Computed values

PBE run on InGaSbCl in P3m1 finished: computed band gap = 0.00 eV
HSEsol run on RbNaPb₂F₆ in P4/mmm finished: computed smallest direct gap = 4.724 eV
PBEsol run on ordered Hf₀.₅Ti₀.₅O₂ in Pmc2₁, +0.75% biaxial strain in the (100) plane finished: mean electron mass = 1.58 m_e
PBE0 run on AgCu₇O₄ in C2/m finished: computed smallest direct gap = 2.615 eV